α-cristobalite SiO2(101) with 4.9 single silanols per nm², band of the rock of CH3 bonded to Si (mixed with the antisymmetric Si-C stretch of CH3 bonded to Si; the 2nd highest in wavenumber of 3 such; 2 modes per cell) at the reacting site before the step O-SiMe3* + SiCl4 → O-SiCl3* + SiMe3Cl (earlier: SiMe3(NMe2) binds at O-H and loses NMe2 as HNMe2), 1.6 nm² cell | DFT (PBEsol) (remark: such values missed their lab check in r2SCAN+rVV10) | intensity-weighted harmonic frequency ΣI_iω_i/ΣI_i: 740 cm-1